Calculated properties

compound; symmetry; case; method; remark; result
NiMn; No. 166; (10-10) facet, d_slab = 6.3 Å; GGA-PBE; doubtful; WF 4.37 eV
LiPS3; No. 12; (110) facet, d_slab = 5.6 Å; PBE0@PBE; -; calculated E_g (direct) 3.985 eV
wurtzite InSb; -; (11-20) facet, d_slab = 4.7 Å; GGA-PBE; -; "average nearest-neighbor distance 2.820 angstrom; height difference between the highest and lowest nuclei in the film 2.947 angstrom; shortest interatomic distance 2.820 angstrom"
thortveitite-type Mg2As2O7; -; (110) facet, d_slab = 10.2 Å; r²SCAN; doubtful: the cells may differ in a second way, such as a distortion that only some of them made, so their differences needn't come from the stated change; VBM depth below vacuum 8.06 eV
InGaSSe; No. 160; nanosheet, 1 ML; PBE+D4; doubtful; VBM depth below vacuum 5.99 eV
MgNiO2; No. 166; (11-20) facet, d_slab = 9.0 Å; GGA-PBE; -; WF 4.10 eV
Ni2TlS2; -; (101) film, about 7 Å thick; r²SCAN; -; WF 4.89 eV
Sc3In2GaN6; C2; -; PET-OMat-S+D3(BJ) (machine-learned potential); -; formation energy per atom -1.00 eV/atom
In2SeS; No. 186; nanosheet, 3 layers thick; LDA; doubtful; E_vac − E_CBM 4.87 eV
In2AlP2Sb; Imm2; (100) surface, 4.2 Å film; PBEsol+D3(BJ); -; VBM depth below vacuum 5.03 eV
TiSnSe2Te2; No. 6; -; rev-vdW-DF2; doubtful; DOS within ~0.2 eV of E_F 0.437 states/eV per atom
SiGeS2Se2; -; nanosheet; WC; -; DOS within ~0.4 eV of E_F 0.171 states/eV per atom